Computed values

When V_O in a monoclinic-HfO2(001) stack between TiN(111) electrodes (8.4 Å from the electrode's outer plane at interface 1, in the monoclinic HfO2, at a site bonded to 3 Hf, 6.3×10¹³ per cm²) is calculated with LAK (remark: one site in one model; not checked against measurements), the E_form (E_F = electrode Fermi level, μ referenced to molecular O2) is 6.67 eV, the ΔE_scav for this O taking an inner N site of the electrode, with the N displaced towards or into the interface, negative if favorable is 6.79 eV, the E_scav(O), this site → pre-existing V_N in the electrode (negative = exothermic) is 1.97 eV and the energy cost of taking O from this site to the nearer interface (negative = energy gain) is 1.51 eV.
We ran HSE06 on an N vacancy in a stack of monoclinic ZrO2(010) between TiN(001) electrodes (in the electrode's outer plane at interface 1, at a site bonded to 5 Ti, 9.2×10¹³ per cm²) (remark: one site in one model; not checked against measurements) and found that its E_form (E_F = electrode Fermi level, μ referenced to molecular N2) is 2.57 eV.
When an extra H atom at an interstitial site in a stack of monoclinic HfO2(001) between Ti3AlC(001) electrodes (4.1 Å inside the electrode from interface 1, 7.5×10¹³ per cm²) is calculated with LAK (remark: one site in one model; not checked against measurements), the E_form (E_F = electrode Fermi level, μ referenced to molecular H2) is 0.12 eV.
We ran HSE06 on an extra H atom at an interstitial site in a stack of monoclinic HfO2(001) between TaC(001) electrodes (9.1 Å from the electrode's outer plane at interface 1, in the monoclinic HfO2, 7.5×10¹³ per cm²) (remark: one site in one model; only one void was searched; not checked against measurements) and found that its E_form (E_F = electrode Fermi level, μ referenced to molecular H2) is 0.72 eV.